Computed values

When InAl₄AsSb₄ (space group R3m) is calculated with CHGNet 0.3.0 (machine-learned potential), the volume is 29.5 Å³ per atom.